DFT results

Compound & Symmetry & Method & Remark & Energy of mixing ΔE_mix (reference states: ScInN2 and ScAlN2, both in space group C2/m) [meV per atom] \\
\hline
In2AlSc3N6 & No. 12 & optB88-vdW & doubtful: it includes the strain energy of another functional's geometry & 47.51 \\